First-principles data

Within PET-OMat-S (machine-learned potential), ZnHf3 (space group P4/mmm) is found to have a lowest optical phonon at the zone centre (negative if imaginary) of 90.26 cm⁻¹.
Within HSE06, CrB-type YGe is found to have a lowest optical phonon at the zone centre (negative if imaginary) of 110.6 cm⁻¹.
Ni2MoWGe4Si4 (space group C222) was studied in HSE06, where its lowest optical phonon at the zone centre (negative if imaginary) equals -147.2 cm⁻¹.
Within PET-OMat-S (machine-learned potential), TbRu2B2 (space group I4/mmm) (-1.5% uniaxial strain along [110]) is found to have a lowest optical phonon at the zone centre (negative if imaginary) of 95.34 cm⁻¹.
SrCuAsF (space group P4/nmm) was studied in HSEsol, where its lowest optical phonon at the zone centre (negative if imaginary) equals 61.58 cm⁻¹.
Within r²SCAN, TaNa2RbSe4 (space group I-42m) (under 2 GPa) is found to have a lowest optical phonon at the zone centre (negative if imaginary) of 43.42 cm⁻¹, a mean electronic relative permittivity of 4.256, a long-wavelength refractive index (mean over directions) of 2.063 and a birefringence (extraordinary less ordinary index) of 0.000.
Within PET-OMAD-S (machine-learned potential), GaTi2N (space group R-3m) (under 10 GPa) is found to have a lowest optical phonon at the zone centre (negative if imaginary) of 150.6 cm⁻¹.
Within GGA-PBEsol, Al2Ga2BP5 (space group R3m) is found to have a lowest optical phonon at the zone centre (negative if imaginary) of 57.60 cm⁻¹, a mean lattice thermal conductivity at 300 K of 17.70 W/(m K), a lattice thermal conductivity across the c axis at 300 K of 19.33 W/(m K) and a mean lattice thermal conductivity at 300 K with a single isotope of each element of 17.96 W/(m K).